* BaPbHfNbO6 [P4/nmm]: r2SCAN energy relative to the F-43m ordering 2.639 meV atom⁻¹
* ScGeNO2 [I212121]: HSE06 calculated minimum direct band gap 3.505 eV, mh* (harmonic average over directions) 1.217 m0
* PbMg2O4 [C2/m]: r2SCAN volume per atom 12.1 Å3/atom
* CrTeBr [R3m]: HSE06 magnetic moment per atom 1.00 Bohr magnetons per atom
* Al2Au2Sn [P3m1]: PBEsol electronic density of states near the Fermi level (within about 0.2 eV) 0.375 states/eV per atom
* Co2RhIrMo4 [P4/mmm]: HSE06 volume per atom 13.5 Å3/atom
* AuTa5 [C2/m]: EAM (force field) (remark: doubtful: it relaxed to a cell whose proportions differ from the given one's by over 8%; without LO-TO splitting) highest Γ-point phonon frequency 158 cm-1
* Al4Pt2WTi [Pmm2]: optB88-vdW electronic density of states near the Fermi level (within about 0.2 eV) 0.513 states/eV per atom